Calculated properties

## V5O6 [C2/c]
HSE06 results
net magnetization: 0.0 μ_B/atom

## tetragonal ZrAu [#99]
r²SCAN results
remark: the magnetic order is undecided
net magnetization: 0.0 μ_B/atom

## orthorhombic PbNiO2 [#74]
r²SCAN results
net magnetization: 0.0 μ_B/atom

## tetragonal Ag2SnCl4 [#139]
r²SCAN+rVV10 results
net magnetization: 0.0 μ_B/atom